Simulation summary

r2SCAN predicts that ZrPtZn$_2$ (space group Cmcm) has a spectral extent of optical hyperbolicity of 0.00 eV and an absorptive part ε$_2$ of the interband dielectric function averaged from 800 to 2500 nm of 40.
r2SCAN gives AgRh$_2$Se$_4$ (space group Fd$\bar{3}$m) a first-neighbor distance r(Rh–Se) of 2.49 angstrom and a first-neighbor distance r(Ag–Se) of 2.57 angstrom.
r2SCAN gives Sc$_4$GeAs$_2$Se (space group P2/m) a number of 3d electrons per scandium atom in filled states of 1.8, a band center ε_3d − E$_F$ of occupied Sc states of -2.50 eV, a number of 4s electrons per germanium atom in filled states of 1.5, a band center ε_4s − E$_F$ of occupied Ge states of -8.17 eV, a number of 4p electrons per germanium atom in filled states of 3.4 and a band center ε_4p − E$_F$ of occupied Ge states of -1.63 eV.
r2SCAN predicts that Hf$_3$Ni$_4$Ge$_4$ (space group Immm) has a modulus of elasticity in shear of 96.9 GPa, a modulus of elasticity in tension of 245 GPa, a Poisson's ratio ν of 0.26, a density ρ of 10.9 g/cm3, a bulk modulus B of 173 GPa and a universal anisotropy factor A$_U$ of 0.10.
r2SCAN predicts that CoIrGe$_4$ (space group P4/mmm) has an average Bader volume of Co of 12.6 Å³, an average Bader volume of Ir of 20.9 Å³ and an average Bader volume of Ge of 15.5 Å³.
r2SCAN predicts that Na2Cu2TeO6 (space group C2/m) has an elastic tensor component C$_{46}$ of 3.3 GPa.
r2SCAN predicts that TmAlSi (space group Cmcm) has a reflectance at a wavelength of 450 nm of 53 %, a reflectance at a wavelength of 550 nm of 52 %, a reflectance at a wavelength of 633 nm of 55 % and a reflectance at a wavelength of 650 nm of 55 %.
r²SCAN+U gives YbCu$_2$Mo$_3$O$_{12}$ (space group P2$_1$/m) a magnetic polarization J of 0.096 T and a spin polarization ratio at the Fermi level of -100 %.
r²SCAN+rVV10 gives Y2Te5 (space group Cmcm) a real permittivity ε′ at 633 nm of 0.51 and an Im(ε) at 633 nm of 3.3.
r²SCAN+rVV10 predicts that AgBSe$_2$ (space group P$\bar{1}$) has an energy spacing of the two uppermost valence bands of 0.53 eV.
r²SCAN+U gives LaV(PO$_4$)$_2$ (space group C2/m) a Néel transition temperature of 5.2 K, a MFA critical temperature T$_c$ of 11 K, a Θ$_{CW}$ of -17 K, a magnon bandwidth of 3.6 meV, a maximum spin wave speed c$_{max}$ of 2.4 km s⁻¹ and a lowest magnon propagation speed of 0.52 km s⁻¹.
r2SCAN gives KAgF$_5$ (space group C2/m) an elastic tensor component C$_{11}$ of 34.7 GPa, an elastic tensor component C$_{12}$ of 4.5 GPa, an elastic tensor component C$_{13}$ of 11.9 GPa, an elastic tensor component C$_{22}$ of 152 GPa, an elastic tensor component C$_{23}$ of 19.3 GPa and an elastic tensor component C$_{33}$ of 42.4 GPa.